Computed values

compound & system & theory & remark & E(+3/+2) − EV, with EV of amorphous InGa3Zn2O8 [eV] \\
\hline
N on O's site near the interface of amorphous Al2O3 on amorphous InGa3Zn2O8 & 1.2 Å into the amorphous Al2O3 from interface 1, at a site bonded to 2 Al + 1 Ga & TASK & one site in one model; a metastable level in HSE06; the glass itself may hold the carrier; includes a wider rearrangement of the stack; not converged with the cell's size; the same calculation in HSE06 missed its lab check & 0.54 \\